formula	space group	system	method	remark	result
second intermediate in the aqueous cleavage of the Si-O bond of Si(OSiH3)3-OSiH3 (a cluster model of SiO2) by HF with HCl	-	3 further explicit waters, etchant at 1 mol/L, its parts already together, associative path; at this point: adduct	ωB97M-V/SMD//B3LYP-D4	-	Si(central)–O(leaving) Wiberg index 0.31; IAO atomic charge at the Si centre 1.92 e; IAO charge on the leaving O -0.83 e; Wiberg bond index (WBI) for the new Si-F bond 0.52
F/Mo(110) at a coverage of 1.2 atoms/nm²	-	recoil ejection of F from the surface, one trajectory with 5.442 eV imparted along the outward normal to the topmost atom, F, held to the surface by 3 F-Mo bonds, 0.84 nm² surface cell at 0 K	r2SCAN molecular dynamics	the fragment may still share charge with the slab where its flight was stopped	out-of-plane kinetic energy of the fluorine atom at 7.44 fs 4.62 eV; out-of-plane kinetic energy of the fluorine atom at 15.84 fs 3.36 eV; out-of-plane kinetic energy of the fluorine atom at 24.03 fs 2.47 eV; out-of-plane kinetic energy of the fluorine atom at 35.73 fs 1.68 eV; out-of-plane kinetic energy of the fluorine atom at 49.63 fs 1.28 eV; out-of-plane kinetic energy of the fluorine atom at 62.33 fs 1.16 eV
hydroxylated monoclinic HfO2(-111), with 2.3 terminal OH and 2.3 bridging OH per nm²	-	Hf atom (bonded to 4 N, and to O of the surface) of intact adsorbed Hf(NEt2)4, coverage 0.57 per nm²	PBEsol ΔSCF on r2SCAN+rVV10 geometries	its lab check passed, but had no case like this; its calibration, in a metal, may not carry over; at best metastable, as a reacted form is lower; less sure for a transition metal in a compound	BE(Hf 4f7/2) relative to E_vac of the surface prior to adsorption (single-line experimental calibration) 19.59 eV
niobium diboride (NbB2)	#191	interstitial fluorine, minimum-energy position, CN = 1 (F–B), via dissociation of HF into dissolved F and free H2	r2SCAN+rVV10 on rescaled r2SCAN geometries	not checked against measurements; the real crystal is probably full of vacancies, unlike this ideal one	solution energy E_sol excluding zero-point energy 6.04 eV; impurity solution energy after r2SCAN zero-point correction 6.01 eV
one H substituting for O in amorphous In-Ga-Sn oxide (In:Ga:Sn = 4:1:1)	-	site-averaged value	HSE06 (relaxed in HSE06) + transition-state theory with r2SCAN prefactors	a learned potential made the glass; not checked against measurements; in r2SCAN it would probably ionise first at some sites	log10(k/s⁻¹) for the lowest-barrier M–H → hydroxyl conversion at 100 °C, q = +1 0.2; log10(k/s⁻¹) for the lowest-barrier M–H → hydroxyl conversion at 250 °C, q = +1 3.8; log10(k/s⁻¹) for the lowest-barrier M–H → hydroxyl conversion at 400 °C, q = +1 5.9
oxygen vacancy near the a-ZrO2/a-Al2O3 interface	-	distance to interface 1 = 2.0 Å, in a-ZrO2, Zr coordination number 3	TASK	one site in one model; the glass itself may hold the carrier; the defect moves or rebonds away from this site; not converged with the cell's size; a lower structure may be missing; the same calculation in HSE06 missed its lab check	trap energy E_T − E_V for the +2/0 transition, with respect to the a-ZrO2 valence band 3.91 eV
amorphous Ga-Zn oxide (Ga:Zn = 5:1)	-	O atom (bonded to 3 Ga; 3.55 Å from the defect) at an O vacancy (charge +2; the missing O was bonded to 3 Ga; nearest metals Ga at 2.2 Å, Ga at 2.3 Å, Ga at 2.4 Å, Ga at 2.9 Å and Ga at 3.3 Å)	LAK on r2SCAN geometries	such values missed their lab check; a learned potential made the glass	¹⁷O quadrupolar coupling constant C_Q 5.92 MHz
hydrogen–oxygen-vacancy complex in the vicinity of the Si(001)–Si4O5N2 interface	-	0.6 Å from interface 1 on the amorphous Si4O5N2 side	HISS	one site in one model; the same calculation in HSE06 missed its lab check	thermodynamic charge-state transition energy (+1/0) from the top of the silicon valence band 0.50 eV; thermodynamic charge-state transition energy (0/-1) from the top of the silicon valence band 0.90 eV